DFT results

With r2SCAN+U, we obtain for Cr2O3(PO4) (space group P21) a bulk modulus of 51 GPa.
Calculations on ScPtGa (space group Pnma) with r2SCAN meta-GGA yield a bulk modulus of 135 GPa.
With r2SCAN+rVV10, we obtain for K2In2Te3 (space group C2/m) a bulk modulus of 21 GPa.
Calculations on MgHg2Cd2Te5 (space group I-4m2) with r2SCAN+rVV10 yield a bulk modulus of 42 GPa.